Simulation summary

At the DFT (PBEsol) level, neutral Cd_Hg in ordered Cd0.75Hg0.25Se [P-43m] (32-atom supercell, referenced to the pure elements) shows a formation energy of -0.74 eV.
At the DFT-LDA level, the (110) surface of zinc-blende BP [F-43m] (7.9 Å film) shows a surface energy of 2.41 J/m².
At the PET-OMat-S (machine-learned potential) level, ordered Sn0.25Si0.25Ge0.5 [Cm] shows a formation energy of 0.05 eV per atom.
At the DFT (PBEsol) level, the (001) surface of PtPdSe2S2 [P21/c] (8.4 Å film) shows a work function of 5.11 eV.
At the DFT (PBEsol) level, the NbSb2 (0 1 0) surface [C2/m] (7.2 Å thick film) shows a mean distance to the nearest neighbour of 2.785 Å, a distance between the film's outermost nuclei of 5.670 Å and a shortest distance between two atoms of 2.736 Å.
According to DFT-LDA, Re_Mo in ordered W0.5Mo0.5S2 [P-6m2] (1/4 substitution) (remark: doubtful) has a net spin moment of the cell of 0.013 μB and a largest spin moment on one atom of 0.005 μB.
According to DFT (PBE), In substituting for Si (next to 2 Hf, 6 Si and 4 Ti) in HfTi3Si8 [Amm2] (4.17% In) has a density of states within about 0.4 eV of the Fermi level of 0.291 states/eV per atom.
According to DFT (PBE), the MoTiNH (11-20) surface [R3m] (5.9 Å thick film) has a surface energy of 2.27 J/m².
At the PBE+D3(BJ) level, Sn5Li2 [P4/mbm] (remark: doubtful) shows a density of states within about 0.4 eV of the Fermi level of 0.346 states/eV per atom.
According to DFT (PBE), neutral Mo_Te (next to 3 Mo) in ordered W0.5Mo0.5STe [P3m1] (24-atom supercell, referenced to the pure elements) (remark: doubtful: it includes the strain energy of another functional's geometry) has a formation energy of 3.43 eV.
At the HSE06+D3(BJ)-ATM level, an atomically thin sheet of InBiSe3 (-0.8% in-plane biaxial strain) shows a calculated widest gap near the Fermi level of 1.754 eV and a calculated gap between filled and empty levels of 1.754 eV.
According to DFT-LDA, ordered In0.5Ga0.25Al0.25Sb0.625As0.375 [Pm] has a volume of 28.6 Å³ per atom.